DFT results

We ran r²SCAN ΔSCF on lead on the zinc site (Pb_{Zn}) in zinc blende ZnS (charge +2, atom: S with 3 Zn at 2.42 Å and 1 Pb at 2.52 Å, 2.5 Å from the defect) (remark: such values missed their lab check, which had only other elements) and found that its initial-state contribution to the S 2p core-level shift relative to the perfect crystal is 1.62 eV.